DFT results

zinc-blende gallium monoarsenide, complex formed by a gallium vacancy defect and arsenic-site oxygen, charge 0, spin 1, about Cs symmetry, nucleus: As with 4 Ga at 2.45 to 2.47 Å, 4.09 Å from the atom with the most spin, mean of 2 alike
functional: hybrid DFT (HSE06)
remark: the isotropic part lacks core polarization; in a test radical the isotropic part was over 25% off the all-electron value
isotropic ⁷⁵As hyperfine coupling a: 7.31 MHz
axial ⁷⁵As hyperfine coupling b (A∥ = a + 2b): 7.13 MHz

diamond (carbon), arsenic at a substitutional site, charge 0, spin 1/2, about C3v symmetry, nucleus: As with 4 C at 1.77 to 1.79 Å, part of the defect and with the most spin
functional: r2SCAN on HSE06 geometries
remark: the cell is far too small for this state; the isotropic part lacks core polarization; in a test radical the isotropic part was over 25% off the all-electron value
isotropic ⁷⁵As hyperfine coupling a: 13.2 MHz
axial ⁷⁵As hyperfine coupling b (A∥ = a + 2b): 26.4 MHz

alpha-quartz silicon(IV) oxide, complex formed by a hydrogen interstitial and silicon-site arsenic, charge -1, spin 1/2, about C1 symmetry, nucleus: As with 3 O at 1.87 to 1.98 Å, part of the defect and with the most spin
functional: hybrid DFT (HSE06)
remark: this charge is never the stable one; the isotropic part lacks core polarization; in a test radical the isotropic part was over 25% off the all-electron value
isotropic ⁷⁵As hyperfine coupling a: 129 MHz
axial ⁷⁵As hyperfine coupling b (A∥ = a + 2b): 289 MHz

monoclinic hafnium(IV) oxide, hafnium-site arsenic, charge 0, spin 1/2, about C1 symmetry, nucleus: As with 3 O at 1.79 to 1.81 Å, part of the defect and with the most spin
functional: hybrid DFT (HSE06)
remark: this charge is never the stable one; the isotropic part lacks core polarization; in a test radical the isotropic part was over 25% off the all-electron value
isotropic ⁷⁵As hyperfine coupling a: 5067 MHz
axial ⁷⁵As hyperfine coupling b (A∥ = a + 2b): 87.7 MHz

monoclinic ZrO2 (P21/c), As on Zr's site, charge -2, spin 1/2, about C1 symmetry, nucleus: As with 2 O at 1.84 to 1.85 Å, part of the defect and with the most spin
functional: r2SCAN on HSE06 geometries
remark: this charge is never the stable one; the isotropic part lacks core polarization; in a test radical the isotropic part was over 25% off the all-electron value
isotropic ⁷⁵As hyperfine coupling a: -93.2 MHz
axial ⁷⁵As hyperfine coupling b (A∥ = a + 2b): 276 MHz

corundum (aluminum(III) oxide), oxygen-site arsenic, charge 0, spin 1/2, about C2 symmetry, nucleus: As with 4 Al at 2.15 to 2.28 Å, part of the defect and with the most spin
functional: hybrid DFT (HSE06)
remark: the isotropic part lacks core polarization; in a test radical the isotropic part was over 25% off the all-electron value
isotropic ⁷⁵As hyperfine coupling a: 3.35 MHz
axial ⁷⁵As hyperfine coupling b (A∥ = a + 2b): 263 MHz

4H-carborundum, complex formed by a hydrogen interstitial and silicon-site arsenic, 4H polytype, charge +1, spin 1/2, on the quasi-cubic site of Si, about Cs symmetry, nucleus: As with 3 C at 1.92 Å, part of the defect and with the most spin
functional: r2SCAN on HSE06 geometries
remark: this charge is never the stable one; the isotropic part lacks core polarization; in a test radical the isotropic part was over 25% off the all-electron value
isotropic ⁷⁵As hyperfine coupling a: 1579 MHz
axial ⁷⁵As hyperfine coupling b (A∥ = a + 2b): 156 MHz